{"compound": "4H-silicon carbide", "system": "Vac_C–Vac_Si center, 4H polytype, charge +1, spin 3/2, on the hexagonal site of C and the hexagonal site of Si, about C3v symmetry, nucleus: C with 4 Si at 1.88 to 1.89 Å, 2.91 Å from the atom with the most spin, mean of 6 alike", "method": "HSE06 hybrid DFT", "remark": "a state with opposed spins is lower; not HSE06's ground state", "¹³C Fermi contact term a [MHz]": 6.66, "dipolar ¹³C hyperfine coupling constant T (A∥ = a_iso + 2T) [MHz]": 1.62, "local spin population from Voronoi analysis [electrons]": 0.043, "s contribution to the site's PAW-sphere spin magnetisation [electrons]": 0.004, "integrated p spin density inside the atomic PAW sphere [electrons]": 0.024}